Computed values

formula & symmetry & system & functional & remark & result \\
\hline
low-density non-crystalline InGaZnO$_4$ (mass density 4.75 g/cm³) & - & O atom (of a hydroxyl; neighbours Ga at 1.96 Å (which has 3 O), Ga at 2.17 Å (5 O), In at 2.22 Å (5 O); H at 1.002 Å; 1.0 Å from the defect) at an O vacancy holding two H (charge +2; as one H on metal and a hydroxyl; the missing O was bonded to 1 Ga and 2 Zn; nearest metals Ga at 1.8 Å, Zn at 2.5 Å, Zn at 2.8 Å, In at 3.1 Å and Ga at 3.7 Å) & LAK on r2SCAN geometries & such values missed their lab check; a learned potential made the glass & nuclear quadrupole coupling constant C_Q of ¹⁷O -3.94 MHz; electric field gradient asymmetry parameter 0.29 \\
surface-hydroxylated m-HfO$_2$(-111) (2.3 OH_t and 2.3 OH_br per nm²) & - & Si atom (in Cl5Si2; bonded to 2 Cl and Si, and to O of the surface) of reacted Si2Cl6 (split into Cl5Si2 (on Hf and O) and Cl (on Hf)), coverage 0.76 per nm² & PBEsol ΔSCF on r2SCAN+rVV10 geometries & not checked against measurements; other products may be lower & Si 2p3/2 BE shift (reference: Si attached to Si and 3 Cl in Si$_2$Cl$_6$ vapor) -2.04 eV \\
B-doped wurtzite Ga$_{0.75}$Sc$_{0.25}$N with B on 2.08% of cation sites & - & stress-free, one quasi-random Ga35Sc12BN48 cell, uniform polarization reversal through the layered hexagonal structure & r2SCAN+rVV10 & not checked against measurements & polarisation switching barrier 261.4 meV per formula unit; ΔE(reversed − initial), same dopant site occupancy -0.3 meV per formula unit \\
amorphous SiO2 with 4.1 OH per nm², carrying the product of O-H* + Mo(NMe2)4 → O-Mo(NMe2)3* + HNMe2 & - & reaction Mo(NMe2)3* + H2 → MoH(NMe2)2* + HNMe2, 1.45 nm² cell, gas at 10 Pa & transition-state theory on HSE06-D3(BJ)//r2SCAN+rVV10 & not checked against measurements; a structure isn't fully relaxed; one patch of a glass that a learned potential made; the adsorbed molecule has a nearly broken bond; the slab has a lower form & log10 of the net rate per site in s⁻¹ at 150 °C, ignoring competing reactions -8.6; log10 of the net rate per site in s⁻¹ at 250 °C, ignoring competing reactions -6.4; log10 of the net rate per site in s⁻¹ at 350 °C, ignoring competing reactions -4.9; log10 of the net rate per site in s⁻¹ at 450 °C, ignoring competing reactions -3.9 \\
cyclo[CH$_2$CH$_2$CH$_2$CH$_2$CH$_2$CH]* → cyclo[CH$_2$CH$_2$CH$_2$CH$_2$CHCH]* + H* on Ru(0001) & - & - & harmonic transition-state theory on optB88-vdW//rev-vdW-DF2 & the same calculation in rev-vdW-DF2 missed its lab check on barriers & log10 of the forward rate constant in s⁻¹ at 200 °C 9.8; log10 of the forward rate constant in s⁻¹ at 300 °C 10.4; log10 of the forward rate constant in s⁻¹ at 400 °C 10.8; 300 °C reverse rate constant per site at unit coverages, log10(k/s⁻¹) 6.2 \\
the reaction MoO2Br2* + B* → MoO2Br* + BBr* on Mo(110) precovered with 23.2 B per nm² & - & 1.12 nm² cell & r2SCAN+rVV10//rev-vdW-DF2 & the same calculation in rev-vdW-DF2 missed its lab check on clean surfaces' barriers; only an estimate, as no saddle converged; it binds differently on the clean surface & transition-state destabilization relative to the clean surface, both energies referenced to the gas (positive = less stable) 3.64 eV \\
gas-phase dissociative ionization e⁻ + LaCl3(OMe2) → LaCl2(OMe2) + Cl⁺ + 2 e⁻ & - & - & PBE0-D3(BJ)//ωB97X-D3(BJ) & not checked against measurements & thermochemical threshold at 0 K 18.45 eV \\
reaction Al(C2H5)3* → Al(C2H5)2* + C2H5* on Al/Ni-terminated NiAl(110) precovered with 1.8 (Cp) per nm² & - & 1.64 nm² cell & r2SCAN+rVV10//rev-vdW-DF2 & the same calculation in rev-vdW-DF2 missed its lab check on clean surfaces' barriers; only an estimate, as no saddle converged; the clean surface's cell may differ in width & transition-state destabilization relative to the clean surface, both energies referenced to the gas (positive = less stable) 0.22 eV \\
NiSi$_2$ & Fm-3m & 0.2 at.% excess Si & PBEsol + transition-state theory with r2SCAN vibrations & the same calculation in r2SCAN missed its lab check on diffusion in compounds; which defect holds an off-stoichiometry is unsure; leaves out a mechanism that could be faster & activation energy for net-transport (not tracer) diffusion of Si at 300 °C 2.44 eV; log10 of the mass-transport (non-tracer) diffusion coefficient of Si in cm²/s at 100 °C -32.9; log10 of the mass-transport (non-tracer) diffusion coefficient of Si in cm²/s at 300 °C -21.4; log10 of the mass-transport (non-tracer) diffusion coefficient of Si in cm²/s at 400 °C -18.2 \\
C_B–H_ad complex in free-standing monolayer h-BN & - & - & HSE & the same atoms are lower as another defect; the conduction band edge is a weakly bound state; such values missed their lab check & (2+/0) level's depth below the conduction band minimum 6.17 eV \\
CuAu-I ordered InGaAs$_2$ & - & C$_\text{As}$-C$_\text{As}$ associate, In and Ga in alternate (001) planes (the real alloy is mostly random), charge +2, atom: C with 1 C at 1.26 Å and 1 Ga at 2.09 Å, part of the defect & r2SCAN ΔSCF & such values missed their lab check; one k-point can split like atoms by about 0.3 eV & C 1s core-level binding energy shift relative to substitutional C on the As site in charge state -1 1.61 eV; initial-state contribution to the C 1s core-level shift relative to substitutional C on the As site in charge state -1 0.80 eV; final-state relaxation contribution to the C 1s BE shift (reference: C on the As sublattice at charge -1) 0.81 eV \\
bare α-Al2O3(0001) & - & recoil ejection of O from the surface, kick along the outward normal to the O atom, which has 3 O-Al bonds to the surface and lies 0.14 Å below the highest atom, 1.37 nm² cell at 0 K & r2SCAN molecular dynamics & not checked against measurements & estimated outward kinetic energy of the ejected O atom after a recoil of 14.14 eV 0.81 eV; estimated outward kinetic energy of the ejected O atom after a recoil of 14.33 eV 1.29 eV \\
reaction Al(CH3CH(CH2)CH3)2(hfac)* → Al(CH3CH(CH2)CH3)2* + hfac* on Al-terminated θ-CuAl2(001) & - & hfac: hexafluoroacetylacetonate & harmonic transition-state theory on optB88-vdW//rev-vdW-DF2 & the same calculation in rev-vdW-DF2 missed its lab check on barriers; DFT didn't follow the whole path & log10 of the forward rate constant in s⁻¹ at 200 °C 5.5; log10 of the forward rate constant in s⁻¹ at 300 °C 7.0; log10 of the forward rate constant in s⁻¹ at 400 °C 8.1; log10 of the reactive sticking probability at 300 °C 0.0 \\
near-interface Si dangling bond with three Si back-bonds at Al$_2$O$_3$/Si(001) & - & 0.9 Å into the Si from interface 1, the upper (001) face of Si against Al2O3, total charge 0, reaction: Si• + HF → Si-F + H & HSE & one path at one site in one model; the released atom ends up bonded, not free; more than one step, with one saddle converged; not checked against measurements & E$_{TS}$ − E(DB⁰) − E(HF, gas) 0.43 eV \\
F occupying the oxygen site in amorphous 1:2:1 In-Ga-Zn oxide & - & charge -1, as a fluoride ion, with two electrons trapped near it, with F bonded to Zn at 2.04 Å, Ga at 2.10 Å & r²SCAN & a learned potential made the glass; in a larger cell the conduction band may take its electrons & highest harmonic frequency from a partial Hessian of the defect atoms only 302 cm-1; Bader charge of that F -0.82 e \\
InAs:Sc (F-43m, [Sc] = 1.1×10²¹ cm⁻³, 6.25% of the In sublattice) & - & periodic array of neutral dopants, at the undoped r2SCAN+rVV10 lattice, no spin-orbit coupling & r²SCAN & the same calculation in HSE06 missed its lab check & calculated E$_g$(doped) − E$_g$(undoped), taken between host-like band edges 0.365 eV \\